Simulation summary

Q: What does r2SCAN give for Mg2Pd3Zn [Cmmm]?
A: The L* is 82, the a* coordinate in CIELAB color space is 2, the CIE 1976 b* coordinate is 9 and the C* value in CIELAB color space is 9.

Q: What does r2SCAN give for BaPtZn3 [Cmcm]?
A: The L* is 81, the a* coordinate in CIELAB color space is 2, the CIE 1976 b* coordinate is 15 and the C* value in CIELAB color space is 15.

Q: What does r2SCAN give for CaY2Ag3In3 [Amm2]?
A: The L* is 78, the a* coordinate in CIELAB color space is 5, the CIE 1976 b* coordinate is 4 and the C* value in CIELAB color space is 6.

Q: What does r2SCAN give for Ni9Si4B2 [I-42m]?
A: The L* is 76, the a* coordinate in CIELAB color space is 0.00, the CIE 1976 b* coordinate is 3 and the C* value in CIELAB color space is 3.

Task: estimate the r2SCAN result for Cr6RuSi [Pm-3].
Answer: L* 81, a* coordinate in CIELAB color space 2, CIE 1976 b* coordinate 0.00 and C* value in CIELAB color space 2

Task: estimate the r2SCAN result for Sc2ZrZn3 [P4/mmm].
Answer: L* 77, a* coordinate in CIELAB color space -1, CIE 1976 b* coordinate 3 and C* value in CIELAB color space 3

Q: What does r2SCAN give for CeNi2Si2 [I4/mmm]?
A: The L* is 72, the a* coordinate in CIELAB color space is 7, the CIE 1976 b* coordinate is 11 and the C* value in CIELAB color space is 13.

Q: What does r2SCAN give for Ir2Zn3Al8 [Cmmm]?
A: The L* is 76, the a* coordinate in CIELAB color space is 1, the CIE 1976 b* coordinate is -5 and the C* value in CIELAB color space is 5.

Q: What does r2SCAN give for Sr2MgRh3As4 [P-4m2]?
A: The L* is 72, the a* coordinate in CIELAB color space is 5, the CIE 1976 b* coordinate is 29 and the C* value in CIELAB color space is 29.

Task: estimate the r2SCAN result for Mg3Ni6Si5 [Pmmn].
Answer: L* 76, a* coordinate in CIELAB color space 1, CIE 1976 b* coordinate 2 and C* value in CIELAB color space 2

Q: What does r2SCAN give for NbW2Mo3 [Cmmm]?
A: The L* is 81, the a* coordinate in CIELAB color space is 2, the CIE 1976 b* coordinate is 0.00 and the C* value in CIELAB color space is 2.

Task: estimate the r²SCAN+rVV10 result for Au3TiTe4 [P-43m].
Answer: L* 68, a* coordinate in CIELAB color space 6, CIE 1976 b* coordinate 15 and C* value in CIELAB color space 17

Task: estimate the r2SCAN result for LaY2Rh9 [R-3m].
Answer: L* 85, a* coordinate in CIELAB color space 1, CIE 1976 b* coordinate 5 and C* value in CIELAB color space 5

Task: estimate the r2SCAN result for Sc4CS2 [Cmmm].
Answer: L* 61, a* coordinate in CIELAB color space 4, CIE 1976 b* coordinate -3 and C* value in CIELAB color space 5

Q: What does r2SCAN give for La2MgRh5B2 [P4/mbm]?
A: The L* is 73, the a* coordinate in CIELAB color space is 1, the CIE 1976 b* coordinate is 1 and the C* value in CIELAB color space is 1.

Task: estimate the r2SCAN result for Ca4YPt5 [P4/mmm].
Answer: L* 86, a* coordinate in CIELAB color space 0.00, CIE 1976 b* coordinate 11 and C* value in CIELAB color space 11

Task: estimate the r2SCAN result for Ba2AuSn [P21/m].
Answer: L* 71, a* coordinate in CIELAB color space -7, CIE 1976 b* coordinate 8 and C* value in CIELAB color space 11

Task: estimate the r2SCAN result for TbOs2Si2 [I4/mmm].
Answer: L* 67, a* coordinate in CIELAB color space 2, CIE 1976 b* coordinate 1 and C* value in CIELAB color space 2

Q: What does r2SCAN give for Mg3IrAl3Si2 [P-62m]?
A: The L* is 78, the a* coordinate in CIELAB color space is -4, the CIE 1976 b* coordinate is 6 and the C* value in CIELAB color space is 7.

Task: estimate the r2SCAN result for TaFe4Ga [F-43m].
Answer: L* 79, a* coordinate in CIELAB color space -4, CIE 1976 b* coordinate 4 and C* value in CIELAB color space 5

Task: estimate the r2SCAN result for BaPd4SnAs2 [P4/mmm].
Answer: L* 75, a* coordinate in CIELAB color space 7, CIE 1976 b* coordinate 9 and C* value in CIELAB color space 11

Q: What does r2SCAN give for Zr2RhGa8 [P4/mmm]?
A: The L* is 79, the a* coordinate in CIELAB color space is 0.00, the CIE 1976 b* coordinate is 2 and the C* value in CIELAB color space is 2.

Q: What does r2SCAN give for Ta4Ir5 [I4/mmm]?
A: The L* is 79, the a* coordinate in CIELAB color space is -1, the CIE 1976 b* coordinate is 0.00 and the C* value in CIELAB color space is 1.

Task: estimate the r2SCAN result for HfTi2C [R-3m].
Answer: L* 69, a* coordinate in CIELAB color space 3, CIE 1976 b* coordinate -5 and C* value in CIELAB color space 5

Task: estimate the r2SCAN result for AuZn4 [I4/m].
Answer: L* 92, a* coordinate in CIELAB color space 0.00, CIE 1976 b* coordinate 2 and C* value in CIELAB color space 2

Q: What does r2SCAN give for Mn3Ga [Fm-3m]?
A: The L* is 66, the a* coordinate in CIELAB color space is 8, the CIE 1976 b* coordinate is -6 and the C* value in CIELAB color space is 10.

Q: What does r2SCAN give for Ta3Nb4Rh [P4/mmm]?
A: The L* is 83, the a* coordinate in CIELAB color space is 0.00, the CIE 1976 b* coordinate is 11 and the C* value in CIELAB color space is 11.

Task: estimate the r2SCAN result for Ti2Pd9In [P4/mmm].
Answer: L* 85, a* coordinate in CIELAB color space 1, CIE 1976 b* coordinate 2 and C* value in CIELAB color space 3

Task: estimate the r2SCAN result for AcAg2Ge2 [I4/mmm].
Answer: L* 72, a* coordinate in CIELAB color space 0.00, CIE 1976 b* coordinate -1 and C* value in CIELAB color space 1

Q: What does r2SCAN give for ZrPtCuZn [F-43m]?
A: The L* is 68, the a* coordinate in CIELAB color space is -3, the CIE 1976 b* coordinate is -6 and the C* value in CIELAB color space is 7.

Task: estimate the r²SCAN+rVV10 result for LaScC [Pmmn].
Answer: L* 70, a* coordinate in CIELAB color space 0.00, CIE 1976 b* coordinate 1 and C* value in CIELAB color space 1

Task: estimate the r²SCAN+rVV10 result for YCu2Sb2O4Se2 [I4/mmm].
Answer: L* 59, a* coordinate in CIELAB color space -2, CIE 1976 b* coordinate 3 and C* value in CIELAB color space 4